Calculated properties

| formula | space group | method | ΔEf [eV atom⁻¹] |
|---|---|---|---|
| Y4Mg3Ga | P4/mmm | r2SCAN meta-GGA | -0.3 |